{"compound": "NbRbAsO5Cl", "space_group": "P4/nmm, no. 129", "system": "(100) surface plane, 10.0-Å-thick slab", "method": "HSE03", "calculated minimum vertical band gap [eV]": 4.341}
{"compound": "TiNb3MoNi", "space_group": "I4/mmm", "method": "HSE", "volume per atom [A^3/atom]": 16.0}
{"compound": "CaIr2Sn2 intermetallic", "space_group": "Cmme, no. 67", "system": "Sr-for-Ca substitution, 1 in every 6 substituted", "method": "r²SCAN", "substitution energy [eV]": -0.09}
{"compound": "NiAl2 intermetallic", "system": "(100) film, thickness ≈ 8 Å, indexed as {100} in the underlying tetragonal cell, Si substituted for the outermost Al", "method": "GGA-PBEsol", "work function Φ [eV]": 4.59}